Task: estimate the PBE result for the (0001) face of CrSi2-type TaGe$_{2}$ (4.5 Å film) (remark: doubtful: it includes the strain energy of another functional's geometry).
Answer: E$_{surf}$ 1.56 J/m2

Task: estimate the LDA result for the (11-20) surface of AlBN2 (space group P3m1) (8.6 Å film) (remark: doubtful: it includes the strain energy of another functional's geometry).
Answer: E$_{surf}$ 1.31 J/m2

Q: What does PET-OMAD-S (machine-learned potential) give for the (010) face of As1 Nb2 P1 (space group Pc) (14.3 Å film)?
A: The E$_{surf}$ is 1.98 J/m2.

Q: What does PBEsol give for the (110) surface of MnFe2Co (space group P4mm) (5.9 Å film)?
A: The E$_{surf}$ is 2.99 J/m2.

Task: estimate the PBE result for the (11$\bar{2}$0) face of C2 Nb1 Si1 (space group R3m) (6.4 Å film).
Answer: E$_{surf}$ 1.69 J/m2

Task: estimate the WC result for the (100) face of Mo1 Si2 Ti1 (space group Pmn2$_{1}$) (3.9 Å film) (remark: doubtful: it includes the strain energy of another functional's geometry).
Answer: E$_{surf}$ 2.24 J/m2

Task: estimate the PBEsol result for the (11$\bar{2}$0) face of C1 Ge3 (space group P$\bar{6}$m2) (3.6 Å film).
Answer: E$_{surf}$ 0.31 J/m2

Q: What does PBEsol give for the (10$\bar{1}$0) face of Bi1 Pd1 (space group P6$_{3}$/mmc) (11.1 Å film)?
A: The E$_{surf}$ is 0.81 J/m2.

Task: estimate the PBEsol result for the (10$\bar{1}$1) face of As3 Sn4 (space group R$\bar{3}$m) (3.5 Å film).
Answer: E$_{surf}$ 0.65 J/m2

Q: What does PET-MAD-S 1.6 (machine-learned potential) give for the (001) face of Rh (space group Fm$\bar{3}$m) (17.2 Å film)?
A: The E$_{surf}$ is 2.61 J/m2.

Task: estimate the LDA result for the (110) face of F1 La1 O1 (space group F$\bar{4}$3m) (6.1 Å film) (remark: doubtful: it includes the strain energy of another functional's geometry).
Answer: E$_{surf}$ 1.04 J/m2

Q: What does PET-MAD-S 1.6 (machine-learned potential) give for the (10$\bar{1}$0) face of SrMg$_{2}$ Laves phase (5.6 Å film)?
A: The E$_{surf}$ is 0.57 J/m2.

Task: estimate the MACE-MPA-0 (machine-learned potential) result for the (10$\bar{1}$1) face of ilmenite NaNbO$_{3}$ (13.3 Å film).
Answer: E$_{surf}$ 0.61 J/m2

Task: estimate the MACE-MPA-0 (machine-learned potential) result for the (110) face of Nb1 Ru2 Ta1 (space group P4/mmm) (4.3 Å film).
Answer: E$_{surf}$ 2.07 J/m2

Q: What does RPBE give for the (010) face of O5 Ta2 (space group Cmmm) (13.0 Å film) (remark: doubtful: it includes the strain energy of another functional's geometry)?
A: The E$_{surf}$ is 0.32 J/m2.

Task: estimate the rSCAN result for the (001) face of O4 Si1 Ti1 (space group P2$_{1}$) (4.8 Å film) (remark: doubtful: it includes the strain energy of another functional's geometry).
Answer: E$_{surf}$ 1.34 J/m2